{"formula": "gaseous CNMe", "case": "name: methyl isocyanide", "xc": "r²SCAN-D4//ωB97X-D3(BJ)", "remark": "not checked against measurements; the ion is at best metastable; a dipole-bound anion wouldn't show in this basis", "adiabatic electron affinity (AEA) with the anion as a loose complex of fragments [eV]": -0.10}
{"formula": "low-density amorphous structure of InGaZnO4 at 5.24 grams per cubic centimetre", "case": "Zn atom (bonded to 4 O at 1.91 to 2.06 Å), pristine, quenched model 4", "xc": "LAK on r²SCAN geometries", "remark": "such values missed their lab check; a learned potential made the glass", "C_Q(⁶⁷Zn) [MHz]": 21.8}
{"formula": "unsupported c-ZrO2(111) film (P-43m, 5 cation layers)", "case": "at +3% biaxial strain, bare, held to its symmetry", "xc": "LDA on r²SCAN+rVV10 geometries", "remark": "not checked against measurements; keeps its phase only while its symmetry is held", "surface energy per unit area (mean of both faces, relative to the equally strained crystal) [J/m2]": 1.57, "energy difference ΔE relative to the undeformed monoclinic (P21/c) bulk crystal [meV per cation]": 618.1, "ΔE_vac (P+ surface minus P− surface) [eV]": 0.09}
{"formula": "short-circuited Rh(001)/PbTiO3(001)/Rh(001) capacitor with a tetragonal P4mm film", "case": "17 cation planes thick, ending in TiO2, fcc Rh strained to fit the film, abrupt single-domain model", "xc": "r²SCAN+rVV10", "remark": "not checked against measurements", "out-of-plane strain at the film centre with respect to bulk constrained to the same in-plane lattice [%]": -2.0, "mean cation–anion relative polar displacement along the plane normal in the bulk [Å]": 0.41}
{"formula": "splitting of AlH2(CH2CHCH2)* into AlH2* + CH2CHCH2* on the mixed aluminum/iridium-terminated IrAl(110) surface", "xc": "optB88-vdW//rev-vdW-DF2", "remark": "the same calculation in rev-vdW-DF2 missed its lab check; the barrier may be far too high, as the path may not begin at the reactant's lowest pose; an earlier saddle may be higher", "E_a,app (from the gas-phase reactant) [eV]": -2.26}
{"formula": "gas-phase EI fragmentation pathway MnCl(CO)5 + e⁻ → [MnCl(CO)4]⁺ + CO + 2e⁻", "xc": "B2GP-PLYP-D3(BJ)//ωB97X-D3(BJ)", "remark": "not checked against measurements", "0 K thermochemical threshold energy [eV]": 9.78}
{"formula": "Ne + Mg system (two neutral atoms in free space)", "case": "lowest electronic state found, relative to the separated-atom limit", "xc": "scalar-relativistic CCSD(T)", "remark": "not checked against measurements", "pair interaction energy at an interatomic distance of 0.1 Å [eV]": 9082.9, "pair interaction energy at an interatomic distance of 0.125 Å [eV]": 6379.6, "pair interaction energy at an interatomic distance of 0.15 Å [eV]": 4720.3, "pair interaction energy at an interatomic distance of 0.2 Å [eV]": 2853.2, "pair interaction energy at an interatomic distance of 0.25 Å [eV]": 1842.4, "pair interaction energy at an interatomic distance of 0.3 Å [eV]": 1227.4}
{"formula": "wurtzite AlN (0001) film sandwiched between short-circuited RuO2-terminated SrRuO3(001) electrodes", "case": "8 cation planes thick, cubic perovskite SrRuO3 strained to fit the film, single domain", "xc": "r²SCAN+rVV10", "remark": "not checked against measurements; an electrode reconstructed; an interface reacted", "zero-field OOP polarization of the mid-film geometry (layered-hexagonal ref.) [μC/cm²]": 132.6, "out-of-plane strain at the film centre with respect to bulk constrained to the same in-plane lattice [%]": -0.2}